First-principles data

| formula | symmetry | system | functional | result |
|---|---|---|---|---|
| C1 Pb1 | R-3m | - | PET-MAD-S 1.6 (machine-learned potential) | volume per atom 22 Å3/atom |
| ordered Hf0.5Zr0.5NbSe4 | - | isolated sheet | LDA | D(E) averaged from about 0.2 eV below to about 0.2 eV above E_F 0.443 states/eV per atom |
| Co1 Cr2 O4 | F-43m | same cell size and shape as CoGa2O4 | PBEsol | maximum site-projected spin moment 2.687 μB |
| Ag1 Al3 | P4/mmm | - | r2SCAN | lowest optical-branch frequency at the BZ center (negative for an imaginary mode) 76.77 cm-1 |
| TaNbO5 | P2/m | -2.25% uniaxial strain along [010] | PBEsol | calculated minimum direct band gap 2.793 eV |
| Al3 Ga1 In2 N6 | P31m | uniaxial strain ∥ [0001]: +1.2% | MACE-MPA-0+D3(BJ) (machine-learned potential) | strain energy 1.755 meV per atom; uniaxial stress (tension positive) 3.842 GPa |
| ordered Sn0.1Ge0.9 | Imm2 | pressurized to 4 GPa | PBEsol | volume per atom 23 Å3/atom |
| C1 O2 Sn2 | - | isolated sheet, under an in-plane biaxial strain of +3% | WC | strain energy 14.93 meV per atom; mean normal membrane stress (tension positive) 3.072 N/m |
| O2-type LiCoO2 | - | - | WC | calculated minimum direct band gap 1.086 eV |
| BaSrHfSnO6 | P4/nmm | - | PBE | effective mass of electrons 0.31 mₑ |
| Al4 Ga1 N12 P7 | P3m1 | - | HSE03 | calculated bandgap energy 0.0 eV |
| Na7 Pt4 Sb1 | R3 | - | WC | volume per atom 25 Å3/atom |